Simulation summary

[MACE-MPA-0 (machine-learned potential)] YZr4Ru5 (P4/mmm): cell volume per atom = 18.1 A^3/atom